Calculated properties

* Y2FeCo3B4 in C222: GGA-PBEsol density 6.521 g cm⁻³, average nearest-neighbor distance ⟨dNN⟩ 2.152 Å, lattice parameter along the a axis 5.016 Å, lattice parameter b 9.183 Å, c-axis length 5.017 Å, Co–neighbour distance averaged over the 4 closest atoms 1.984 Å
* Sr2HfSnO6 in I4/m: r2SCAN meta-GGA density 7.017 g cm⁻³, average nearest-neighbor distance ⟨dNN⟩ 2.171 Å, lattice parameter along the a axis 5.717 Å, c-axis length 8.230 Å, Sn–neighbour distance averaged over the 6 closest atoms 2.057 Å, Hf–neighbour distance averaged over the 6 closest atoms 2.060 Å
* CsKPt4Se6 in R3m: GGA-PBEsol density 7.395 g cm⁻³, average nearest-neighbor distance ⟨dNN⟩ 2.611 Å, lattice parameter along the a axis 7.422 Å, Cs–neighbour distance averaged over the 19 closest atoms 3.993 Å, K–neighbour distance averaged over the 19 closest atoms 3.975 Å
* Cs2Pb2Br3Cl3 in Fmmm: GGA-PBEsol density 4.509 g cm⁻³, average nearest-neighbor distance ⟨dNN⟩ 3.084 Å, lattice parameter along the a axis 11.19 Å, lattice parameter b 11.48 Å, c-axis length 11.76 Å, Br–neighbour distance averaged over the 2 closest atoms 2.939 Å
* Ga2AlInO6 in Cm: GGA-PBEsol density 5.585 g cm⁻³, average nearest-neighbor distance ⟨dNN⟩ 1.858 Å, lattice parameter along the a axis 12.53 Å, lattice parameter b 3.110 Å, c-axis length 5.904 Å, angle β between the conventional lattice vectors a and c 102.9 degrees
* AgNbO3 in R-3c: r2SCAN meta-GGA density 6.104 g cm⁻³, average nearest-neighbor distance ⟨dNN⟩ 1.933 Å, lattice parameter along the a axis 6.027 Å, c-axis length 12.90 Å, Nb–neighbour distance averaged over the 3 closest atoms 1.824 Å [measured: AgNbO3 (perovskite type): density = 6.782 g/cm³ (X-ray cell volume)]
* CuAg3Br4 in P-43m: GGA-PBEsol density 5.448 g cm⁻³, average nearest-neighbor distance ⟨dNN⟩ 2.510 Å, lattice parameter along the a axis 5.994 Å, Ag–neighbour distance averaged over the 4 closest atoms 2.659 Å, Cu–neighbour distance averaged over the 4 closest atoms 2.421 Å
* MgMn6Al3As3 in P-6m2: GGA-PBE density 5.838 g cm⁻³, average nearest-neighbor distance ⟨dNN⟩ 2.567 Å, lattice parameter along the a axis 5.098 Å, c-axis length 8.338 Å, Al–neighbour distance averaged over the 6 closest atoms 2.558 Å
* BaSrHf2O6 in Cmmm: GGA-PBE density 7.755 g cm⁻³, average nearest-neighbor distance ⟨dNN⟩ 2.231 Å, lattice parameter along the a axis 8.299 Å, lattice parameter b 8.345 Å, c-axis length 4.192 Å, Hf–neighbour distance averaged over the 6 closest atoms 2.096 Å
* Sr2TiSnO6 in Fm-3m: DFT-LDA density 5.920 g cm⁻³, average nearest-neighbor distance ⟨dNN⟩ 2.107 Å, lattice parameter along the a axis 7.890 Å, Sr–neighbour distance averaged over the 12 closest atoms 2.790 Å
* Sn4SeS7 in P3m1: r2SCAN+D3(BJ) density 4.592 g cm⁻³, average nearest-neighbor distance ⟨dNN⟩ 2.581 Å, lattice parameter along the a axis 7.359 Å, c-axis length 6.002 Å, S–neighbour distance averaged over the 3 closest atoms 2.574 Å, Se–neighbour distance averaged over the 3 closest atoms 2.676 Å
* Nb2MoW3 in P3m1: GGA-PBE density 13.90 g cm⁻³, average nearest-neighbor distance ⟨dNN⟩ 2.777 Å, lattice parameter along the a axis 4.548 Å, c-axis length 5.559 Å, Mo–neighbour distance averaged over the 8 closest atoms 2.780 Å, W–neighbour distance averaged over the 8 closest atoms 2.782 Å